Within DFT (r2SCAN), hexagonal In3AgY8 in P6_3mc, hexagonal is found to have a number of electrons in occupied 5p states per In atom of 2.6 and a centre of gravity of the occupied In 5p states with respect to the Fermi energy of -1.81 eV.
orthorhombic InTi2Sc in Ama2, orthorhombic was studied in DFT (r2SCAN), where its number of electrons in occupied 5p states per In atom equals 2.9 and its centre of gravity of the occupied In 5p states with respect to the Fermi energy equals -2.13 eV.
Within DFT (r2SCAN), tetragonal PdNiHf4 in P4/mcc, tetragonal is found to have a number of electrons in occupied 5d states per Hf atom of 3.0, a centre of gravity of the occupied Hf 5d states with respect to the Fermi energy of -1.72 eV, a number of electrons in occupied 3d states per Ni atom of 8.8, a centre of gravity of the occupied Ni 3d states with respect to the Fermi energy of -2.55 eV, a number of electrons in occupied 4d states per Pd atom of 9.2 and a centre of gravity of the occupied Pd 4d states with respect to the Fermi energy of -4.17 eV.
Within DFT (r2SCAN), rhombohedral AlAgSe2 in R-3m, rhombohedral is found to have a number of electrons in occupied 4d states per Ag atom of 9.8, a band center ε_4d − E_VBM of occupied Ag states of -3.49 eV, a number of electrons in occupied 3p states per Al atom of 1.8, a number of electrons in occupied 4p states per Se atom of 4.6 and a band center ε_4p − E_VBM of occupied Se states of -2.60 eV.
rhombohedral Ga3AgFr2F12 in R-3m, rhombohedral was studied in DFT (r2SCAN), where its number of electrons in occupied 2p states per F atom equals 5.6 and its band center ε_2p − E_VBM of occupied F states equals -4.13 eV.
tetragonal Ni16Y7 in I-42m, tetragonal was studied in DFT (r2SCAN), where its number of electrons in occupied 4d states per Y atom equals 2.3, its centre of gravity of the occupied Y 4d states with respect to the Fermi energy equals -2.56 eV, its number of electrons in occupied 3d states per Ni atom equals 8.9 and its centre of gravity of the occupied Ni 3d states with respect to the Fermi energy equals -1.85 eV.
monoclinic Mn2BiSrO6 in Cm, monoclinic was studied in r2SCAN+U, where its number of electrons in occupied 2p states per O atom equals 5.1 and its centre of gravity of the occupied O 2p states with respect to the Fermi energy equals -3.46 eV.
Within r2SCAN+rVV10, K6MgS4 in P63mc is found to have a number of electrons in occupied 3p states per K atom of 6.0, a band center ε_3p − E_VBM of occupied K states of -13.03 eV, a number of electrons in occupied 3p states per S atom of 5.4 and a band center ε_3p − E_VBM of occupied S states of -0.57 eV.
Within r2SCAN+rVV10, monoclinic Ba6P2NBr3 in C2/m, monoclinic is found to have a number of electrons in occupied 5p states per Ba atom of 6.0, a band center ε_5p − E_VBM of occupied Ba states of -12.69 eV, a number of electrons in occupied 3p states per P atom of 4.9, a band center ε_3p − E_VBM of occupied P states of -0.37 eV, a number of electrons in occupied 2p states per N atom of 4.8 and a band center ε_2p − E_VBM of occupied N states of -0.24 eV.
Within DFT (r2SCAN), quaternary Heusler SnNiCoMn in F-43m, cubic is found to have a number of electrons in occupied 3d states per Mn atom of 5.6, a centre of gravity of the occupied Mn 3d states with respect to the Fermi energy of -3.08 eV, a number of electrons in occupied 3d states per Co atom of 7.9, a centre of gravity of the occupied Co 3d states with respect to the Fermi energy of -2.57 eV, a number of electrons in occupied 3d states per Ni atom of 8.9 and a centre of gravity of the occupied Ni 3d states with respect to the Fermi energy of -2.66 eV.
orthorhombic Sn2Ga3Co5 in Cmcm, orthorhombic was studied in DFT (r2SCAN), where its number of electrons in occupied 3d states per Co atom equals 7.9, its centre of gravity of the occupied Co 3d states with respect to the Fermi energy equals -2.00 eV, its number of electrons in occupied 4s states per Ga atom equals 1.2, its centre of gravity of the occupied Ga 4s states with respect to the Fermi energy equals -6.83 eV, its number of electrons in occupied 4p states per Ga atom equals 2.3 and its centre of gravity of the occupied Ga 4p states with respect to the Fermi energy equals -3.88 eV.
Within DFT (r2SCAN), orthorhombic In5CuIrLa in Imm2, orthorhombic is found to have a number of electrons in occupied 3d states per Cu atom of 9.7, a centre of gravity of the occupied Cu 3d states with respect to the Fermi energy of -3.48 eV, a number of electrons in occupied 5s states per In atom of 1.1, a centre of gravity of the occupied In 5s states with respect to the Fermi energy of -6.02 eV, a number of electrons in occupied 5p states per In atom of 2.1 and a centre of gravity of the occupied In 5p states with respect to the Fermi energy of -3.57 eV.
Rb2CuVS4 in Fddd was studied in r2SCAN+rVV10, where its number of electrons in occupied 3p states per S atom equals 4.8 and its band center ε_3p − E_VBM of occupied S states equals -2.53 eV.
Within DFT (r2SCAN), Heusler FeCo2Ge in Fm-3m, cubic is found to have a number of electrons in occupied 4p states per Ge atom of 3.4 and a centre of gravity of the occupied Ge 4p states with respect to the Fermi energy of -5.06 eV.
triclinic C20H16Cl6N4O4 in P-1, triclinic was studied in r2SCAN+rVV10, where its number of electrons in occupied 2p states per N atom equals 3.1, its band center ε_2p − E_VBM of occupied N states equals -5.75 eV, its number of electrons in occupied 3p states per Cl atom equals 5.1 and its band center ε_3p − E_VBM of occupied Cl states equals -3.71 eV.
monoclinic ThSe2O7 in P2_1/c, monoclinic was studied in DFT (r2SCAN), where its number of electrons in occupied 6d states per Th atom equals 1.3, its band center ε_6d − E_VBM of occupied Th states equals -3.62 eV, its number of electrons in occupied 5f states per Th atom equals 0.5, its band center ε_5f − E_VBM of occupied Th states equals -2.21 eV, its number of electrons in occupied 4p states per Se atom equals 1.7 and its band center ε_4p − E_VBM of occupied Se states equals -4.86 eV.
trigonal Cs3As2F9 in P-3m1, trigonal was studied in DFT (r2SCAN), where its number of electrons in occupied 2p states per F atom equals 5.6 and its band center ε_2p − E_VBM of occupied F states equals -4.64 eV.
trigonal PtRh2Ba6 in P-31m, trigonal was studied in DFT (r2SCAN), where its number of electrons in occupied 5p states per Ba atom equals 6.0, its centre of gravity of the occupied Ba 5p states with respect to the Fermi energy equals -13.88 eV, its number of electrons in occupied 4d states per Rh atom equals 9.1, its centre of gravity of the occupied Rh 4d states with respect to the Fermi energy equals -1.54 eV, its number of electrons in occupied 5d states per Pt atom equals 9.6 and its centre of gravity of the occupied Pt 5d states with respect to the Fermi energy equals -2.63 eV.
Within DFT (r2SCAN), monoclinic RbYS2O8 in P2/c, monoclinic is found to have a number of electrons in occupied 4p states per Rb atom of 6.0, a band center ε_4p − E_VBM of occupied Rb states of -7.76 eV, a number of electrons in occupied 4d states per Y atom of 1.1, a band center ε_4d − E_VBM of occupied Y states of -3.82 eV, a number of electrons in occupied 3p states per S atom of 1.2 and a band center ε_3p − E_VBM of occupied S states of -5.93 eV.
Within DFT (r2SCAN), TlAgPdF6 in P42nm is found to have a number of electrons in occupied 4d states per Pd atom of 7.6, a band center ε_4d − E_VBM of occupied Pd states of -4.11 eV, a number of electrons in occupied 2p states per F atom of 5.6 and a band center ε_2p − E_VBM of occupied F states of -3.93 eV.
orthorhombic Ra(OH)2·H2O in Pmc2_1, orthorhombic was studied in r2SCAN+rVV10, where its number of electrons in occupied 2p states per O atom equals 5.2, its band center ε_2p − E_VBM of occupied O states equals -2.38 eV, its number of electrons in occupied 1s states per H atom equals 0.3 and its band center ε_1s − E_VBM of occupied H states equals -5.78 eV.
KGaSb4 in Pnma was studied in r2SCAN+rVV10, where its number of electrons in occupied 3p states per K atom equals 6.0, its band center ε_3p − E_VBM of occupied K states equals -14.76 eV, its number of electrons in occupied 4s states per Ga atom equals 1.2, its band center ε_4s − E_VBM of occupied Ga states equals -6.65 eV, its number of electrons in occupied 4p states per Ga atom equals 2.1 and its number of electrons in occupied 5s states per Sb atom equals 1.7.
monoclinic Pu2PaCa3N6 in C2/m, monoclinic was studied in DFT (r2SCAN), where its number of electrons in occupied 6d states per Pa atom equals 2.0, its centre of gravity of the occupied Pa 6d states with respect to the Fermi energy equals -3.60 eV, its number of electrons in occupied 5f states per Pa atom equals 1.5, its centre of gravity of the occupied Pa 5f states with respect to the Fermi energy equals -2.45 eV, its number of electrons in occupied 6d states per Pu atom equals 1.6 and its centre of gravity of the occupied Pu 6d states with respect to the Fermi energy equals -3.31 eV.
Within DFT (r2SCAN), tetragonal PbBa3Cl4F4 in P4mm, tetragonal is found to have a number of electrons in occupied 3p states per Cl atom of 5.7, a band center ε_3p − E_VBM of occupied Cl states of -0.87 eV, a number of electrons in occupied 2p states per F atom of 5.8 and a band center ε_2p − E_VBM of occupied F states of -2.43 eV.